evGW0@r2SCAN run on Sr3Al2Hf3O12 in R3, neutral Vac_{O} center (site 1 of 4), periodic cell with 40 atoms (remark: doubtful) finished: calculated largest energy gap near the Fermi level = 3.880 eV